{"formula": "reaction Rh(hfac)(CO)2* → Rh(CO)2* + hfac* on Rh(211) precovered with 5.6 O per nm²", "case": "1.78 nm² cell, hfac: hexafluoroacetylacetonate", "xc": "rev-vdW-DF2", "remark": "DFT didn't follow the whole path", "length of the breaking Rh-O bond in the transition state [Å]": 3.94, "modulus of the imaginary harmonic frequency of the transition structure on a rigid slab [cm^-1]": 35, "transition-state net Bader charge of the adsorbate [e]": -0.73, "zero-point energy contribution to the forward activation barrier [eV]": -0.04}